missing O atom with F added, near the boundary of amorphous SiO2 on amorphous InGaZnO4, 3.3 Å into the amorphous InGaZnO4 from interface 1; HISS (remark: one site in one model; includes a wider rearrangement of the stack; a lower structure may be missing; not checked against measurements); F binding energy with EF at the valence band edge of a-InGaZnO4 (free-atom reference, positive = bound) 1.67 eV; binding energy of F relative to a free F atom (positive if bound), Fermi level at midgap of amorphous InGaZnO4 3.45 eV
an O vacancy with added F near the interface of amorphous Al2O3 on amorphous InGaZnO4, 6.4 Å into the amorphous InGaZnO4 from interface 1; r²SCAN (remark: one site in one model; the defect moves or rebonds away from this site; a lower structure may be missing; not checked against measurements); F binding energy with EF at the valence band edge of a-InGaZnO4 (free-atom reference, positive = bound) 2.64 eV; binding energy of F relative to a free F atom (positive if bound), Fermi level at midgap of amorphous InGaZnO4 3.40 eV; binding energy of F relative to a free F atom (positive if bound), Fermi level at the CBM of amorphous InGaZnO4 4.15 eV